First-principles data

When a surface Al atom (bonded to 5 O, and to N of the adsorbate; 1.8 Å below the adsorbate-free surface's top heavy atom) beside intact adsorbed NMe3 on a-Al₂O₃ functionalized with OH at 7.2 groups/nm² (coverage = 0.90/nm2) is calculated with HSE06 ΔSCF on r²SCAN+rVV10 geometries (remark: one small patch, and a learned potential made the glass; the surface is metastable, as it has a lower form), the Al 2p3/2 core-level shift with respect to the substrate line is 0.61 eV.